{"formula": "a-GeSe2", "case": "reaction Se-Se + CH3OH → Se-OCH3 + H-Se of one molecule with one Se-Se bond, at one 2.35 Å bond picked as typical, with the attacked Se bonded to 1 Se and 1 Ge, and the leaving Se to 1 Se and 1 Ge at an angle of 97° to the bond, in the product", "xc": "r²SCAN+rVV10", "remark": "a learned potential made the glass", "interatomic distance between the attacked and leaving selenium atoms [Å]": 2.92, "distance of the molecule's oxygen atom from the attacked selenium atom [Å]": 1.83, "O(molecule)–H(transferred) distance [Å]": 5.68, "Se(leaving)–H(transferred) distance [Å]": 1.50}